{"formula": "NaAlSi2", "sg": "I-42d", "xc": "r2SCAN", "total magnetic moment per atom [μB per atom]": 0.00}
{"formula": "trigonal TlSn2Te3", "sg": "P-3m1, no. 164", "xc": "r2SCAN+rVV10", "total magnetic moment per atom [μB per atom]": 0.00}
{"formula": "tetragonal Li2V8Au3H7", "sg": "I4mm, no. 107", "xc": "PBEsol", "total magnetic moment per atom [μB per atom]": 0.00}
{"formula": "KHCl2", "sg": "Pnnm", "xc": "r2SCAN+rVV10", "total magnetic moment per atom [μB per atom]": 0.00}
{"formula": "ThPtGe", "sg": "P63mc", "xc": "r2SCAN", "total magnetic moment per atom [μB per atom]": 0.00}
{"formula": "rhombohedral HgTiO3", "sg": "R3c, no. 161", "xc": "r2SCAN", "total magnetic moment per atom [μB per atom]": 0.00}
{"formula": "orthorhombic Ca2CdSb2", "sg": "Cmc2_1, no. 36", "xc": "r2SCAN+rVV10", "total magnetic moment per atom [μB per atom]": 0.00}
{"formula": "tetragonal LuPd2Au", "sg": "P4/mmm, no. 123", "xc": "PBEsol", "total magnetic moment per atom [μB per atom]": 0.00}